Calculated properties

Calculations on Sn$_2$Al [#139] (-4.5% uniaxial strain along [110], other dimensions held) with PBE yield a theoretical band gap of 0.00 eV.
Calculations on Hf$_2$AgIn [#99] with PET-OMat-S (machine-learned potential) yield a formation energy of -0.12 eV/atom.
With PBE, we obtain for TaMoO4 [P21/c] a density of states within about 0.4 eV of the Fermi level of 0.456 states/eV per atom.
Calculations on Pd$_3$NiGe$_2$Si$_2$ [#6] with PBEsol yield a mean distance from the Pd site to its 10 nearest neighbours of 2.669 Å.
Calculations on K3MnSn2O7 [C2/c] with PBE+U yield a volume of 19.6 Å³/atom.
Calculations on Cd$_3$SeTe$_2$ [#119] (-0.8% biaxial strain in the (001) plane) with PBEsol yield a theoretical smallest direct gap of 0.460 eV.
Calculations on Li$_6$HgO$_4$ [#137] with PBEsol+U yield a volume of 10.2 Å³/atom.
Calculations on Zn2SeTe [P-4m2] (-1% uniaxial strain along [110]) with PET-MAD-S 1.6+D3(BJ) (machine-learned potential) (remark: without LO-TO splitting) yield a highest zone-center phonon frequency of 203 cm-1.
Calculations on ordered Sn$_{0.25}$Ge$_{0.75}$O$_2$ [#71] (+1.2% uniaxial strain along [010]) with PBEsol yield a longest distance from O to its first shell of neighbours of 2.034 Å and a mean transverse strain of -0.151 %.
Calculations on TaVNb$_2$O$_{10}$ [#8] with HSE06 yield a theoretical band gap of 2.27 eV.
With MACE-MPA-0 (machine-learned potential), we obtain for BaHfIr$_6$Si$_4$ [#191] (remark: without LO-TO splitting) a highest zone-center phonon frequency of 465 cm-1.
Calculations on Re3MoO12 [Im-3m] with PBEsol (remark: doubtful) yield a density of states within about 0.4 eV of the Fermi level of 0.185 states/eV per atom.